We ran r²SCAN on the (103) facet of Rh2CdGe (space group P4/mmm) and found that its surface energy is 1.35 J m⁻². We ran r2SCAN+rVV10 on the (110) facet of In2SbP (space group I-42d) and found that its surface energy is 0.66 J m⁻². We ran r²SCAN on the (001) surface of HfVGe (space group I4/mmm) and found that its surface energy is 2.03 J m⁻². We ran r²SCAN on the (120) facet of Y15MnO16(O2)8 (space group Cm) and found that its surface energy is 0.93 J m⁻². We ran r²SCAN on the (10-17) facet of Hf5Sn2 (space group P-3m1) and found that its surface energy is 1.60 J m⁻². When the (0001) surface of TaBe3 (space group R-3m) is calculated with LDA, the surface energy is 3.02 J m⁻². We ran r2SCAN+rVV10 on the (110) facet of ZnBe3Te4 (space group P-43m) and found that its surface energy is 0.53 J m⁻². When the (201) facet of Cu16Zn8Ge8OS31 (space group Cm) is calculated with r²SCAN (remark: may be polar), the surface energy is 0.59 J m⁻². When the (111) surface of NaScP2S6 (space group Fdd2) is calculated with r²SCAN (remark: may be polar), the surface energy is 0.34 J m⁻². When the (21-31) facet of Li2Sr2Ni15 (space group R-3m) is calculated with r²SCAN, the surface energy is 1.62 J m⁻². We ran r²SCAN on the (311) facet of TiSi26C27 (space group F-43m) (remark: may be polar) and found that its surface energy is 3.77 J m⁻². When the (0001) surface of Bi3OSe3 (space group P63/m) is calculated with r2SCAN+rVV10, the surface energy is 0.33 J m⁻².